Within r²SCAN+rVV10, HgNO3 (mercurous nitrate) (P21) is found to have a calculated band-gap energy of 3.20 eV.

ZrPd8Ga2 (C2/m) was studied in r2SCAN, where its number of electrons in occupied 4d states per Zr atom equals 2.7, its DOS-weighted average of E − EF over occupied Zr 4d states equals -3.06 eV, its number of electrons in occupied 4d states per Pd atom equals 9.3, its DOS-weighted average of E − EF over occupied Pd 4d states equals -2.98 eV, its number of electrons in occupied 4s states per Ga atom equals 1.1 and its DOS-weighted average of E − EF over occupied Ga 4s states equals -7.07 eV.

Within r²SCAN+rVV10, USn2Se4 (Pbam) is found to have a heat of formation of -0.89 eV/atom.

Within r2SCAN, SrPtGe2Si (I4mm) is found to have a Ge quadrupolar coupling magnitude of 47.6 MHz, a max. NQR freq. (Ge) of 7.73 MHz, an electric field gradient (EFG) Vzz at silicon nuclei of -3.59 ×10²¹ V/m² and an electric field gradient asymmetry η at the silicon nucleus of 0.00.